Simulation summary

1. Pr2ZnNiO6 (space group P21/c): DFT-r2SCAN elastic shear modulus 69 GPa, Young's modulus 182 GPa
2. Mn7RuO16 (manganese ruthenium oxide) (space group Cmmm): r2SCAN+U elastic shear modulus 120 GPa, Young's modulus 308 GPa